Computed values

MgTiCuZn in F-43m (at 20 GPa) was studied in HSE06 (remark: without LO-TO splitting), where its top zone-centre optical mode equals 354 cm^-1. In3AlNSb3 in Amm2 (+4.5% shear strain between [010] and [001]) was studied in PBEsol (remark: without LO-TO splitting), where its top zone-centre optical mode equals 442 cm^-1. Within PET-OMat-S+D3(BJ) (machine-learned potential), AlCuCOCl₄ in P1̄, No. 2 (+1% [100] uniaxial strain) (remark: without LO-TO splitting) is found to have a top zone-centre optical mode of 2124 cm^-1. Pd3In in Pm-3m (-0.75% biaxial strain in the (111) plane) was studied in PBEsol (remark: without LO-TO splitting), where its top zone-centre optical mode equals 210 cm^-1.